Simulation summary

r2SCAN gives tetragonal Al2SiO [I-42d] an average Bader charge of Al of 2.11 e, an average Bader charge of Si of -2.30 e and an average Bader charge of O of -1.92 e.